First-principles data

We ran r²SCAN on W35C36(110) [No. 8] and found that its surface energy is 3.4 J/m2.

When Ba4P2S(211) [No. 122] is calculated with r²SCAN (remark: perhaps lowered by a distortion), the surface energy is 0.6 J/m2.